First-principles data

r²SCAN gives monoclinic La3Ag4Si2(0 1 0) in C2/m, monoclinic (terminated by La3Ag4Si2 over La3Ag4Si2) a mean in-plane tensile surface stress of 1.2 N/m.
r2SCAN with HSE06 band edges predicts that a Cl atom occupying an O lattice site in monoclinic CdSO4·H2O in P21/c, monoclinic (4e site at (0.28, 0.1, 0.23), most favorable growth conditions for the defect) has an energy of defect formation with the Fermi level at the gap centre of 1.50 eV.
HSE gives monoclinic Sr2(O2)F2(1 1 -1) in C2/m, monoclinic (terminated by F over O, from the bulk band edges) an E_vac − E_VBM of 5.57 eV.
r2SCAN+rVV10 predicts that a random mixed crystal of B0.967Pd0.033N in P63/mmc, hexagonal (remark: The cell didn't keep the structure that is given, since its atoms moved up to 1.3 Å from their sites, the atoms of one kind of site moved 0.32 Å together and it was strained by 11%, so its values are those of a distorted form) has an average magnitude of the local Pd spin moment (atomic spheres) of 0.29 Bohr magnetons.
r2SCAN+U gives a random mixed crystal of Gd0.5Dy0.5VO3 in Pnma, orthorhombic (remark: One of its two starts of the spins gave no result, and may have been far lower, so its energies are only upper limits) a formation energy from the elements of -3.28 eV per atom.
r²SCAN predicts that a neutral Y monovacancy in cubic yttrium iridate (Y2Ir2O7) in Fd-3m, cubic (μ_Y at the Y-rich limit) has a formation energy of the unrelaxed defect of 11.45 eV and a change in total magnetic moment of -4.9 Bohr magnetons.
r²SCAN gives tetragonal Fe2MnGe(1 1 1) in P4/mmm, tetragonal (terminated by Fe2MnGe over Fe2MnGe) an outward relaxation of surface Mn atoms relative to the slab center of 0.10 Å, an outward relaxation of surface Ge atoms relative to the slab center of 0.21 Å and an outward relaxation of surface Fe atoms relative to the slab center of -0.04 Å.
r2SCAN+rVV10 with HSE06 band edges gives a S interstitial in orthorhombic Hg3CdS4 in Pmn21, orthorhombic (remark: further charges may be stable) a transition level (+2/+4) above Ev of 0.02 eV, a transition level (+2/+4) below Ec of 0.87 eV, a transition level (0/+2) above Ev of 0.52 eV and a transition level (0/+2) below Ec of 0.37 eV.